Computed values

When SiF2I2* dissociation to SiFI2* + F* over Si-terminated HfSi(210) (lattice constants b < c < a) is calculated with RPBE//rev-vdW-DF2 (remark: it probably has a faster way to split), the energy of the transition state relative to the gas-phase reactant is 0.06 eV.
We ran CCSD(T)//ωB97X-D3(BJ) on the gas-phase ion-pair formation e⁻ + Co(allyl)(CO)2 → Co(CO)2⁺ + allyl⁻ + e⁻ (remark: not checked against measurements; some of this molecule's thresholds have a large triples correction) and found that its thermochemical threshold energy at 0 K is 9.76 eV.
When Au_5 cluster on monolayer MoTe2 (best structure from the search, no reaction with the substrate) is calculated with PBEsol (remark: the same calculation in r2SCAN+rVV10 missed its lab check; the flat form isn't level), the binding energy per atom against isolated adatoms (positive if bound) is 0.97 eV, the energy to detach one atom as an isolated adatom is 1.15 eV, the energy per atom relative to the bulk metal is 1.27 eV, the binding energy per atom against free atoms (positive if bound) is 2.46 eV and the energy to split into adsorbed clusters of 3 and 2 atoms is 1.50 eV.
When the band of the antisymmetric C-H stretch of CH3 bonded to N (2 modes per cell) at the reacting site after the step SiMe3* → SiMe2* + Me* (earlier: SiMe3(NMe2) dissociates at its bond to NMe2) on clean Ir(111) surface (1.0 nm² surface cell) is calculated with r2SCAN+rVV10 (remark: such values missed their lab check in r2SCAN+rVV10; the product may have lower forms), the harmonic wavenumber (intensity-weighted mean) is 3062 cm-1, the anharmonic wavenumber (Morse estimate) is 2897 cm-1 and the harmonic wavenumber with D in place of H is 2270 cm-1.